Calculated properties

crystal; space group; system; theory; remark; result
SiO2; P6222; +1.5% shear strain between [1-100] and [11-20]; PBEsol; -; "energy relative to the unstrained cell 0.533 meV/atom; shear stress 0.828 GPa"
zinc-blende GaAs; -; -1% biaxial strain parallel to (001); rev-vdW-DF2; -; "energy relative to the unstrained cell 1.639 meV/atom; mean in-plane stress, positive in tension -1.122 GPa"
Ce3ZrO8; C2/m; +0.75% biaxial strain parallel to (100); PET-OMat-S (machine-learned potential); -; "energy relative to the unstrained cell 0.944 meV/atom; mean in-plane stress, positive in tension 1.561 GPa"
Pt4GeSi3; Cmc21; +1% biaxial strain in the (001) plane; PET-OMAD-S (machine-learned potential); -; "energy relative to the unstrained cell 1.978 meV/atom; mean in-plane stress, positive in tension 2.010 GPa"
Zn2CdGa2GeO8; Cm; -1.5% strain applied along the [010] axis; PBE; -; "energy relative to the unstrained cell 1.304 meV/atom; uniaxial stress, positive in tension -2.226 GPa"
2H-Si0.5Ge0.5; -; -4.5% strain applied along the [11-20] axis; GFN1-xTB (tight binding); -; "energy relative to the unstrained cell 17.76 meV/atom; uniaxial stress, positive in tension -5.604 GPa"
ordered LiAlSi0.5Ge1.5O6; P1; +0.8% strain applied along the [100] axis; PBE; -; "energy relative to the unstrained cell 0.337 meV/atom; uniaxial stress, positive in tension 1.294 GPa"
Pb2TiSnO6; Pmm2; ε_biax = +1.5% in the (010) plane, all other strains zero; MACE-MPA-0 (machine-learned potential); -; "energy relative to the unstrained cell 4.176 meV/atom; mean in-plane stress, positive in tension 3.075 GPa"
In5AlAs6; Cm; +3% uniaxial strain along [100], other dimensions held; r2SCAN; -; "energy relative to the unstrained cell 8.234 meV/atom; uniaxial stress, positive in tension 3.127 GPa"
corundum-type Mg4Ta2O9; P-3c1; ε_biax = +2.4% in the (11-20) plane, all other strains zero; MACE-MPA-0 (machine-learned potential); -; "energy relative to the unstrained cell 13.14 meV/atom; mean in-plane stress, positive in tension 7.465 GPa"
ordered CdTe0.5Se0.5; Cm; -3% strain applied along the [010] axis; PET-MAD-S 1.6 (machine-learned potential); -; "energy relative to the unstrained cell 3.532 meV/atom; uniaxial stress, positive in tension -1.212 GPa"
Co3Ni; P2/m; +1.5% strain applied along the [001] axis; EAM (force field); -; "energy relative to the unstrained cell 1.731 meV/atom; uniaxial stress, positive in tension 3.042 GPa"
CaGa2As2; R-3m; +2% strain applied along the [11-20] axis; r2SCAN; -; "energy relative to the unstrained cell 2.948 meV/atom; uniaxial stress, positive in tension 2.046 GPa"
rock-salt TiN; Fm-3m; +0.75% biaxial strain in the (001) plane; MEAM (force field); -; "energy relative to the unstrained cell 2.261 meV/atom; mean in-plane stress, positive in tension 4.940 GPa"
ordered Cd0.5Zn0.5S0.5Se0.5; Pmm2; +2% biaxial strain parallel to (010); PBEsol; -; "energy relative to the unstrained cell 5.817 meV/atom; mean in-plane stress, positive in tension 2.079 GPa"
Sn3SeO6; P-1; +1.6% biaxial strain parallel to (001); rev-vdW-DF2; -; "energy relative to the unstrained cell 1.123 meV/atom; mean in-plane stress, positive in tension 0.743 GPa"
R8 Si; R-3; +1% biaxial strain in the (0001) plane, other dimensions held; SCC-DFTB (tight binding); -; "energy relative to the unstrained cell 2.810 meV/atom; mean in-plane stress, positive in tension 2.430 GPa"
AlSb; F-43m; -2.4% biaxial strain parallel to (001); PET-MAD-S 1.6+D3(BJ) (machine-learned potential); -; "energy relative to the unstrained cell 7.572 meV/atom; mean in-plane stress, positive in tension -1.821 GPa"
Li5SbO5; C2/m; +1.5% strain applied along the [001] axis; PET-OMat-S (machine-learned potential); -; "energy relative to the unstrained cell 1.247 meV/atom; uniaxial stress, positive in tension 2.650 GPa"
ZnSiN2; P3m1; +2.4% biaxial strain parallel to (0001); LDA; -; "energy relative to the unstrained cell 14.65 meV/atom; mean in-plane stress, positive in tension 9.287 GPa"
Ba2TiSnO6; Amm2; +2% uniaxial strain along [001], other dimensions held; rigid-ion Morse (force field); doubtful; "energy relative to the unstrained cell 4.632 meV/atom; uniaxial stress, positive in tension 5.398 GPa"
cubic LaAlO3; -; +1.6% biaxial strain parallel to (001); r2SCAN+rVV10; -; "energy relative to the unstrained cell 6.309 meV/atom; mean in-plane stress, positive in tension 6.106 GPa"
ordered Sn0.2Si0.8C; P3m1; +4.5% [11-20] uniaxial strain, lateral dimensions fixed; PET-OMAD-S+D3(BJ) (machine-learned potential); -; "energy relative to the unstrained cell 26.53 meV/atom; uniaxial stress, positive in tension 16.22 GPa"
GaAl2BAs4; Cm; +2.4% [100] uniaxial strain, lateral dimensions fixed; GFN1-xTB (tight binding); -; "energy relative to the unstrained cell 4.687 meV/atom; uniaxial stress, positive in tension 3.071 GPa"
ordered Mg0.5Cd0.5Cl2; -; 2D sheet, biaxial in-plane strain ε = +0.75%; PBEsol; -; "energy relative to the unstrained cell 0.331 meV/atom; mean in-plane stress, positive in tension 0.323 N/m"
Zn2SeTe; P3m1; +3% biaxial strain in the (0001) plane; PBE+U; -; "energy relative to the unstrained cell 13.47 meV/atom; mean in-plane stress, positive in tension 2.743 GPa"
ordered Sn0.5Ge1.5SiN4; Imm2; ε_biax = +2% in the (001) plane, all other strains zero; PBEsol; -; "energy relative to the unstrained cell 11.97 meV/atom; mean in-plane stress, positive in tension 9.952 GPa"
CoPt3Cu3; Imm2; +0.75% biaxial strain parallel to (001); SevenNet-l3i5 (machine-learned potential); -; "energy relative to the unstrained cell 0.972 meV/atom; mean in-plane stress, positive in tension 1.581 GPa"
ZrTiGe2; Amm2; +1.5% uniaxial strain along [100]; PET-OMat-S (machine-learned potential); -; "energy relative to the unstrained cell 1.583 meV/atom; uniaxial stress, positive in tension 1.791 GPa"
CaCdGeP2; P63mc; +2% uniaxial strain along [11-20], other dimensions held; SevenNet-l3i5 (machine-learned potential); -; "energy relative to the unstrained cell 1.809 meV/atom; uniaxial stress, positive in tension 1.219 GPa"
TiTa2NbC4; Cmmm; +1.6% biaxial strain in the (001) plane, other dimensions held; MACE-MPA-0 (machine-learned potential); -; "energy relative to the unstrained cell 13.49 meV/atom; mean in-plane stress, positive in tension 11.82 GPa"
Ba2HfReO6; P4/mmm; under +1.12% shear between [110] and [001]; PET-OMat-S (machine-learned potential); -; "energy relative to the unstrained cell 0.417 meV/atom; shear stress 0.837 GPa"